DFT results

DFT-LDA run on TiGaSi (space group Cmcm, No. 63), -1.2% biaxial strain in the (001) plane finished: density of states within about 0.2 eV of the Fermi energy = 0.499 states/eV per atom, strain energy = 3.179 meV atom⁻¹, average in-plane stress (tensile positive) = -3.123 GPa
GGA-PBEsol run on RbRaF6 (space group Pm-3), +1% uniaxial strain along [001] finished: density of states within about 0.2 eV of the Fermi energy = 1.392 states/eV per atom, strain energy = 0.209 meV atom⁻¹, uniaxial stress (tension positive) = 0.298 GPa
vdW-DF3-opt1 run on Ca2RhGaN (space group P4/mmm, No. 123) finished: density of states within about 0.2 eV of the Fermi energy = 0.522 states/eV per atom
GGA-PBEsol run on ordered Hf0.5Zr0.25Ti0.25N (space group Pmmm, No. 47) finished: density of states within about 0.2 eV of the Fermi energy = 0.352 states/eV per atom
PBEsol+SOC run on NbPt2Cu (space group P4/mmm) finished: density of states within about 0.2 eV of the Fermi energy = 1.267 states/eV per atom
HSE run on W2Ta (space group Cmcm, No. 63) finished: density of states within about 0.2 eV of the Fermi energy = 0.368 states/eV per atom
GGA-PBEsol run on ZnGdPtGe2 (space group I-4m2, No. 119) finished: density of states within about 0.2 eV of the Fermi energy = 0.278 states/eV per atom, spin polarisation in the vicinity of the Fermi level = -26.14 %, highest spin moment of any atom = 6.973 μ_B
HSE run on Sr2Cu (space group Fm-3m, No. 225) (remark: doubtful: the average over energy may be far from the value at the Fermi level itself, and can even change the other way) finished: density of states within about 0.2 eV of the Fermi energy = 0.739 states/eV per atom
r2SCAN+SOC run on ordered PbSn0.5Si0.5As2 (space group I-4, No. 82), on the lattice of Cd2SnSiAs4 finished: density of states within about 0.2 eV of the Fermi energy = 0.262 states/eV per atom
DFT-LDA run on HfVP (space group P-62m, No. 189) finished: density of states within about 0.2 eV of the Fermi energy = 1.232 states/eV per atom, highest spin moment of any atom = 0.000 μ_B
SCAN+rVV10 run on BaMg4Sn2Si (space group P4/mmm, No. 123) finished: density of states within about 0.2 eV of the Fermi energy = 0.178 states/eV per atom
LDA (VWN) run on HfZn (space group P4/mmm, No. 123), on the lattice of TiZn finished: density of states within about 0.2 eV of the Fermi energy = 0.694 states/eV per atom, Fermi velocity averaged over the Fermi surface = 5.032 10⁵ m/s